DFT (r2SCAN) gives the (100) face of aluminum gallium nitride AlGa<sub>2</sub>N<sub>3</sub> (Imm2) (4.7 Å film) an electron affinity (EA) of 3.8 eV. DFT-PBE predicts that the (010) face of magnesium cadmium zinc oxide MgCdZnO<sub>3</sub> (Cm) (8.3 Å film) has an electron affinity (EA) of 4.3 eV. HSE06@PBE predicts that the (100) face of gallium aluminum nitride GaAlN<sub>2</sub> (Pmn2<sub>1</sub>) (4.8 Å film) has an electron affinity (EA) of 3.6 eV. DFT-PBEsol predicts that the (110) face of galena (PbS) (4.2 Å film) has an electron affinity (EA) of 3.1 eV. When PbS (Fm-3m) is measured, the electron affinity is 4.6 eV (300 K).